DFT results

Within r2SCAN+rVV10, a (11-1)-oriented surface of La2O4 (space group C2/m) is found to have a surface energy of 0.89 J/m². Mg2Cu3Ge (space group P63/mmc) was studied in r2SCAN meta-GGA, where its density equals 5.96 g/cm³, its energy above competing phases equals -36 meV/atom, its cohesive energy equals 3.38 eV/atom and its states at Fermi level equals 0.21 per eV per atom.